Computed values

compound, case, theory, remark, C_Q(⁷¹Ga) [MHz], asymmetry ηQ of the quadrupole coupling tensor
reduced-density amorphous InGaZnO₄ (ρ = 4.75 g cm⁻³), "Ga atom (bonded to 4 O; 2.78 Å from the defect) at interstitial H (charge -1; as a hydroxyl; nearest metals Zn at 2.6 Å, Zn at 2.6 Å, In at 2.7 Å, Ga at 2.8 Å and Ga at 3.1 Å)", DFT-r2SCAN, "such values missed their lab check; a learned potential made the glass; metals trap two of the electrons, and in HSE06 such forms are almost never as stable as charge +1", 13.1, 0.56